First-principles data

the reaction Cu(Me-amd)* → Cu* + Me-amd* on Al/Cu-terminated η2-CuAl(001) (axes b < c < a) (Me-amd: N,N'-dimethylacetamidinate) was studied in rev-vdW-DF2, where its Cu-N distance in the transition state (breaking bond) equals 3.02 Å, its magnitude of the transition state's imaginary frequency (rigid slab) equals 37 cm-1, its net Bader charge on the adsorbate in the transition state equals -1.32 e and its zero-point correction to the forward barrier equals -0.01 eV.